Calculated properties

compound & space group & functional & remark & E_mix (ref. LaYZnAl and LaYZnGa, both F-43m) [meV atom⁻¹] \\
\hline
La3Y3Zn3AlGa2 & Imm2, No. 44 & AM05 & doubtful: it includes the strain energy of another functional's geometry & -0.104 \\